DFT results

K4ZnBiSb (R3m); PBEsol (remark: doubtful); average ε<sub>∞</sub> 5.749; long-wavelength refractive index n<sub>∞</sub> averaged over polarisation directions 2.398
zirconium tungsten cobalt silicide (ZrWCoSi<sub>2</sub>) (No. 119), +1.5% isotropic strain within the (110) plane; HSE06 (remark: doubtful); lowest Γ-point phonon frequency excluding acoustic modes (imaginary reported as negative) 118.8 cm^-1
CS<sub>14</sub> (No. 166), 3 GPa; vdW-DF-cx (remark: without LO-TO splitting); highest optical phonon frequency at Γ 1503 cm^-1
Mg<sub>3</sub>Cd<sub>3</sub>Zn<sub>4</sub>Sn<sub>2</sub> intermetallic (No. 139); r²SCAN+rVV10; mean atomic volume 19.5 Å3/atom
Zr<sub>6</sub>Ti<sub>4</sub>MgAg intermetallic (No. 139); HISS; mean density of states in a window of roughly ±0.4 eV centred on E<sub>F</sub> 0.790 states/eV per atom
CaYAg<sub>2</sub>Ga<sub>4</sub> intermetallic (No. 38); PBEsol; θ<sub>D</sub> from elastic constants 328.1 K
WSi2C3 (Imm2); vdW-DF2; mean density of states in a window of roughly ±0.2 eV centred on E<sub>F</sub> 0.487 states/eV per atom
zirconium molybdenum silicide (Zr<sub>3</sub>MoSi<sub>2</sub>) (No. 65); PBEsol (remark: without LO-TO splitting); highest optical phonon frequency at Γ 343 cm^-1
Zr4C3N (Pm-3m), on the lattice of Ti4C3N; PBEsol; resistivity ρ at 300 K 7.2 uOhm cm
IrZn<sub>2</sub> intermetallic (No. 189); PBEsol; ρ<sub>calc</sub> 12.75 g/cc; average nearest-neighbor distance 2.576 Å; unit cell dimension a 7.166 Å; lattice parameter c 2.837 Å; average Zn-site bond length (first coordination sphere) 2.743 Å
PbSnCa<sub>6</sub>NF (No. 216); LDA (remark: doubtful: it includes the strain energy of another functional's geometry); E<sub>form</sub> -1.44 eV per atom
SnSTe (P63mc), +2% uniaxial strain along [1-100]; r²SCAN+D3(BJ) (remark: without LO-TO splitting); highest optical phonon frequency at Γ 285 cm^-1